crystal  space group  system  functional  rigidity modulus [GPa]  Young's modulus E [GPa]
Na₂BiSb  P2₁2₁2₁  -  r²SCAN+rVV10  6  17
zirconium fluoride  I4₁/amd  without spin polarization  r2SCAN  45  116
La₅HgN₂  Cmmm  -  r2SCAN  32  83
VFeB₂  Pmc2₁  -  r2SCAN  202  478
MgRuSi  P-62m  -  r2SCAN  73  188
scheelite-type barium molybdate  -  -  r²SCAN+rVV10  26  70
Tb3Nb2B10  P6/mmm  no spin  PBE  196  448
BaSrIr₄Ge₄  P4/mmm  without spin polarization  r2SCAN  60  147